When KNaMgSiS₄ in #23 is calculated with DFT-PBEsol (remark: doubtful: the cell and its end members may not have kept one structure), the energy of mixing from Na2MgSiS4 and K2MgSiS4 in the I-42m structure is 7.430 meV/atom.